Simulation summary

Q: What does r²SCAN ΔSCF on HSE06 geometries give for an O atom (bonded to 1 Al at 1.71 Å and 2 Zn at 1.90 to 1.93 Å; 4.3 Å from the defect's centre; 0.1 Å into the amorphous Al2O3 from the interface) at an O vacancy with 2 N in place of 2 O beside it (charge 0; 1.3 Å into the amorphous Al2O3 from the interface) in a stack of amorphous Al2O3 on amorphous InGaZn4O7 (remark: atoms' shifts narrowly missed their lab check; one small model of the interface; includes a wider rearrangement of the stack; atoms move off their sites)?
A: The O 1s core-level shift relative to the same atom in the defect-free structure is 0.02 eV.

Q: What does r²SCAN+rVV10 give for polar orthorhombic (Pca21) Hf0.5Zr0.5O2 with Gd on 6.25% of the cation sites and compensating vacancies on 1.56% of the O sites (clamped to the polar phase's (001) plane at -3% biaxial strain, in its own lowest orientation, one quasi-random Hf15Zr15Gd2O63 cell)?
A: The V per cation is 33.40 Å3 and the average in-plane normal stress, (σ_1 + σ_2)/2, tension positive is -5.0 GPa.

Task: estimate the DFT-PBEsol result for Ce-doped polar orthorhombic ZrO2 (Pca2₁) with Ce on 6.25% of cation sites ((001) film at 0% biaxial strain, one quasi-random Zr30Ce2O64 cell, uniform polarization reversal through the tetragonal structure) (remark: not checked against measurements).
Answer: transition-state energy for polarization switching, relative to the initial polar state 33.2 meV per formula unit, reaction energy of polarization switching, E_final − E_initial, without dopant rearrangement 2.4 meV per formula unit and spontaneous polarization P_s (half the switched charge along c) 51.4 μC/cm2

Q: What does RPBE//rev-vdW-DF2 give for BCl adsorbed on the Rh (211) facet (remark: the same calculation in rev-vdW-DF2 missed its lab check)?
A: The formation energy taking BH3(g), HCl(g) and H2(g) as reference states is -2.43 eV.

Q: What does DFT (r2SCAN) give for the intrinsic SF on (111) in random-alloy ZB InP0.75As0.25 (without segregation) (remark: this method missed its lab check)?
A: The specific fault energy is 21.3 mJ/m².

Q: What does scalar-relativistic r²SCAN give for an isolated system of one neutral nickel atom and one neutral rubidium atom (lowest electronic state found, positive if the Rb end is positive)?
A: The dipole moment at R = 0.6 Å is 0.86 D, the dipole moment at R = 0.7 Å is 0.64 D, the dipole moment at R = 0.8 Å is 0.73 D, the dipole moment at R = 0.9 Å is 1.92 D, the dipole moment at R = 1 Å is 2.67 D and the dipole moment at R = 1.1 Å is 3.16 D.

Task: estimate the PBEsol + Boltzmann transport with a constant mean free path result for LiGe (I4_1/amd, #141) (r2SCAN structure) (remark: the same calculation in r2SCAN missed its lab check).
Answer: 1/(e·abs(mean R_H)) at 295 K 1.41 ×10²² cm⁻³ and μ_H(295 K) per nm of mean free path 2.46 cm2/V·s

Task: estimate the harmonic transition-state theory on rev-vdW-DF2 result for the reaction O3* → O2* + O* on Ru(0001) precovered with 9.8 O per nm² (1.02 nm² cell) (remark: this method missed its lab check on clean surfaces' barriers; an adsorbed state may be short-lived; it may split as it lands; no saddle was found on the path).
Answer: log10 k_f(200 °C) in s⁻¹ 13.0, log10 k_f(300 °C) in s⁻¹ 13.1 and log10 k_f(400 °C) in s⁻¹ 13.1

Q: What does ωB97M-V//r²SCAN+rVV10 give for the reaction Ru(dmbd)(CO)3 → Ru(dmbd)(CO)2* + CO (Ru(dmbd)(CO)3 = tricarbonyl(2,3-dimethylbutadiene)ruthenium) at a full inhibitor layer of (dimethylamino)trimethylsilane (bound by SiMe3(NMe2) + H* → SiC3H9* + C2H7N; 2.8 per nm²), less one molecule per cell, on amorphous SiO2 film surface with an areal OH density of 4.1/nm² (1.45 nm² cell) (remark: not checked against measurements; a spectator ligand has slipped on or left its metal; one patch of a glass that a learned potential made; the slab has a lower form)?
A: The ΔE_r for non-interacting reactants going to non-interacting products is 1.64 eV.

Task: estimate the ωB97M-V//ωB97X-D3(BJ) result for the gas-phase ion-pair formation e⁻ + CH2=C=O → CO⁺ + CH2⁻ + e⁻ (parent molecule: ketene) (remark: not checked against measurements).
Answer: thermochemical threshold at 0 K 16.97 eV

Task: estimate the r²SCAN with spin–orbit coupling + Boltzmann transport with a constant mean free path result for Nb3B3C (Cmcm, #63) (r2SCAN structure, axes c < a < b) (remark: the same calculation in r2SCAN missed its lab check; so anisotropic that a polycrystal's value can lie far from the mean).
Answer: 1/(e·abs(mean R_H)) at 295 K 1.57 ×10²² cm⁻³ and μ_H(295 K) per nm of mean free path 2.36 cm2/V·s

Task: estimate the HSE06 ΔSCF on r²SCAN geometries result for an oxygen divacancy (V(O)–V(O)) in cassiterite (stannic oxide) (charge +2, atom: Sn with 4 O at 2.05 to 2.06 Å, 2.1 Å from the defect) (remark: such values missed their lab check, which had only other elements).
Answer: Sn 3d binding energy shift with respect to the pristine bulk 0.66 eV

Q: What does r²SCAN+rVV10 give for B in place of Ga at the 180° domain wall on (10-10) in wurtzite GaN (the zigzag inversion boundary IDB*, charge 0, one defect per 99 Å² of wall) (remark: not checked against measurements)?
A: The trapping energy of the defect at the domain wall, positive if attractive is 0.175 eV and the absolute energy difference between the two domains is 0.000 eV.

Task: estimate the r²SCAN+rVV10 result for the band of the antisymmetric C-H stretch of CH3 bonded to Si (mixed with the antisymmetric C-H stretch of CH3 bonded to N; 5 modes per cell) at the reacting site after the step O-H* + SiMe2(NMe2)2 → O-SiMe2(NMe2)* + HNMe2 on hydroxylated m-HfO2(-111) (2.3 terminal OH and 2.3 μ-OH per nm²) (1.3 nm² cell) (remark: the product may have lower forms).
Answer: mean length of the bonds involved in the stretch 1.095 Å, longitudinal interatomic force constant (Cartesian IFC) of the bond 29.9 eV/Å² and portion of the band attributable to the stated motion 75 %

Q: What does harmonic transition-state theory on optB88-vdW//rev-vdW-DF2 give for the reaction HF* → F* + H* on Mo/Si-terminated tetragonal MoSi2(110) (remark: the same calculation in rev-vdW-DF2 missed its lab check on barriers)?
A: The log10 k_f(200 °C) in s⁻¹ is 9.6, the log10 k_f(300 °C) in s⁻¹ is 10.0, the log10 k_f(400 °C) in s⁻¹ is 10.4, the log10 of the reverse rate constant in s⁻¹ at 300 °C, per site at unit coverages is 0.8 and the log10 γ at 300 °C, γ = reaction probability per gas-surface collision is -1.4.

Task: estimate the optB88-vdW//rev-vdW-DF2 result for CH3CH(CH2)NC(CH2)N(ads) → CH3C(CH2)NC(CH2)N(ads) + H(ads) on NiSi(111) with mixed Ni/Si termination (remark: not checked against measurements).
Answer: ΔE_rxn (species adsorbed separately) 0.03 eV

Task: estimate the PBE0-D3(BJ)/SMD//B3LYP-D4 with 12 explicit outer waters result for the conversion of [Hf(OH)6]²⁻ and H2O2 to [Hf(O2)(OH)4(H2O)]²⁻ and H2O in the aqueous phase (ligand, in any protonation state: peroxide) (remark: not checked against measurements, and ωB97M-V/SMD's mean absolute error on binding constants is 1.8 log units; a structure keeps a stray imaginary mode).
Answer: decadic logarithm of K_eq at 25 °C 5.0

Q: What does ωB97M-V//ωB97X-D3(BJ) give for gaseous CH3OCH2C(O)CH3 (remark: not checked against measurements; the ion is at best metastable)?
A: The adiabatic electron affinity (AEA) is -0.67 eV.

Q: What does DFT (r2SCAN) give for a single water molecule incorporated molecularly or as two hydroxyl groups in amorphous indium gallium zinc oxide (In:Ga:Zn = 2:1:3) (at a site beside a void where it rests at charge 0 as two hydroxyls, with O bonded to Zn at 1.92 Å, Zn at 2.01 Å, In at 2.25 Å, and O bonded to Zn at 1.92 Å, Zn at 2.06 Å, Zn at 2.20 Å, Fermi level at the conduction band minimum, against water vapour) (remark: a learned potential made the glass; not checked against measurements, and a related check on crystals missed; without dispersion; one site in one model)?
A: The formation energy at charge 0 is -0.81 eV.

Q: What does LAK on r²SCAN geometries give for an In atom (neighbours O at 2.07, 2.13, 2.16, 2.29, 2.34, 2.35 and 2.63 Å; nearest metal In at 3.20 Å; 5.88 Å from the defect) at an O vacancy (charge +1; the missing O was bonded to 2 In, 1 Ga and 1 Zn; nearest metals Zn at 1.6 Å, In at 1.9 Å, In at 2.4 Å, Ga at 2.6 Å and Ga at 3.7 Å) in amorphous phase of In-Ga-Zn-O with 2:3:1 cation stoichiometry (remark: not checked against measurements; a learned potential made the glass; it may ionize in a larger cell; the isotropic part lacks core polarization; this form is never the stable one in HSE06)?
A: The ¹¹⁵In isotropic hyperfine coupling constant is 62.8 MHz, the principal hyperfine parameter A_ii of ¹¹⁵In (smallest in magnitude) is 61.8 MHz, the second-strongest principal hyperfine coupling to the indium-115 nucleus is 61.8 MHz and the ¹¹⁵In HFCC (largest-magnitude principal component) is 64.8 MHz.

Q: What does DFT (r2SCAN) give for RuTi (Pm-3m, #221)?
A: The clamped-ion B under isotropic strain is 229 GPa.

Task: estimate the scalar-relativistic PBE0 result for an isolated pair of neutral B and Cd atoms (lowest electronic state found, relative to the separate atoms) (remark: not checked against measurements).
Answer: V(r = 0.4 Å) 947.6 eV, V(r = 0.45 Å) 696.3 eV, V(r = 0.5 Å) 526.0 eV, V(r = 0.6 Å) 307.5 eV, V(r = 0.7 Å) 178.5 eV and V(r = 0.8 Å) 106.1 eV

Q: What does DD-PBE0 on HSE06 geometries give for an aluminum atom occupying a titanium lattice site complexed with a vacancy on the oxygen sublattice (Al(Ti)–V(O)) in rutile titania (P4_2/mnm, #136) (charge 0, spin 1/2, about C1 symmetry)?
A: The total aluminum spin population is 0.00 electrons, the total oxygen spin population is 0.05 electrons and the total titanium spin population is 0.95 electrons.

Task: estimate the DFT (r2SCAN) result for Al on Ge's site next to P on Ge's site in diamond-cubic Ge (Fd-3m) (at the measured lattice, charge 0, atom: Ge with 3 Ge at 2.44 to 2.45 Å and 1 Al at 2.45 Å, 2.5 Å from the defect).
Answer: ground-state q_Bader(Ge) -0.48 e and defect-induced change in the Bader charge on germanium -0.48 e

Q: What does rev-vdW-DF2//r²SCAN+rVV10 give for Hf(NEtMe)4 adsorbed on β-Si3N4(0001) with 6.0 F and 6.0 NH per nm² (coverage 0.67 per nm², intact) (remark: not checked against measurements)?
A: The ΔE_ads (negative means binding) is -0.63 eV.

Q: What does r²SCAN+rVV10 give for EtSH adsorbed on hydroxylated bixbyite In2O3(111), with 3.4 bridging OH per nm² (coverage 0.56 per nm², intact) (remark: at best metastable, as a reacted form is lower in r2SCAN+rVV10)?
A: The slab deformation energy is 0.12 eV, the ΔE_def of the adsorbate is 0.01 eV, the adsorbate-surface interaction energy relative to the deformed fragments is -0.97 eV and the nonlocal dispersion component of E_ads is -0.32 eV.

Task: estimate the DFT (r2SCAN) result for a Ga atom (bonded to 4 O at 1.82 to 1.88 Å) in amorphous In-Ga-Zn oxide (In:Ga:Zn = 2:1:1) (defect-free, quenched sample 4) (remark: such values missed their lab check; a learned potential made the glass).
Answer: gallium-71 quadrupolar coupling C_Q 5.9 MHz and electric-field-gradient (EFG) asymmetry η 0.89

Task: estimate the DFT (r2SCAN) result for an interstitial N2 molecule in amorphous In-Ga-Zn oxide (In:Ga:Zn = 1:1:2) (at a site beside a void where it rests at charge 0 as an N2 molecule, with N bonded to no metal, and N bonded to no metal, Fermi level at the conduction band minimum, against N2 gas) (remark: a learned potential made the glass; not checked against measurements; without dispersion; one site in one model).
Answer: formation energy at charge 0 0.29 eV

Q: What does transition-state theory on optB88-vdW//r²SCAN+rVV10 (no better than guessing on published processes) give for the initial uptake of Mo(CO)6 after the inhibitor butanal (100 Pa; a full layer wherever it stays) on pristine W(110) compared with an amorphous Si3N4 surface carrying 4.3 NH2 and 4.3 NH groups per nm² (precursor at 10 Pa) (remark: r2SCAN+rVV10 missed its lab check on sticking probabilities; first steps on ideal surfaces, not a film's selectivity; one patch of a glass that a learned potential made; the limits are for a further step that takes 1 s or no time; the slab has a lower form; this approach missed its lab check on selectivity; uptake on W(110) is rough)?
A: The lower bound on log10(r_uptake on W(110) / r_uptake on Si3N4) at 350 °C is -6.9 and the upper limit of log10 of the uptake rate on W(110) over that on Si3N4 at 350 °C is -5.1.

Q: What does r²SCAN ΔSCF on r²SCAN+rVV10 geometries give for a surface Al atom (bonded to 3 O, and to C of the adsorbate; 0.4 Å above the adsorbate-free surface's top heavy atom; one of 2 alike) beside intact adsorbed AlMe2(OiPr) on bare, unpassivated (0001) surface of the α polymorph of Al2O3 (coverage 0.73 per nm²) (remark: its lab check passed, but had no case like this; its calibration, in a metal, may not carry over; at best metastable, as a reacted form is lower)?
A: The aluminum 2p3/2 ionisation energy referred to the adsorbate-free surface's vacuum level after calibration against a single measured line is 78.87 eV.

Q: What does ωB97M-V//ωB97X-D3(BJ) give for gaseous SeHI (name: hydridoiodoselenium)?
A: The I 5p weight in the excess-electron MO of the relaxed anion is 51 %, the Se 4p weight in the excess-electron MO of the relaxed anion is 46 % and the √⟨r²⟩ of the excess-electron orbital at the anion's equilibrium structure is 2.3 Å.

Q: What does hybrid DFT (HSE06) give for interstitial O near the Si(001)/Si4O5N2 interface (5.0 Å into the amorphous Si4O5N2 from interface 2, bonded to 1 N + 1 Si at charge 0, bonded to 2 Si at charge -2) (remark: one site in one model; not converged with the cell's size; its depth differs with its charge; this method missed its lab check)?
A: The effective correlation energy U for defect charge q = -1 is -0.30 eV.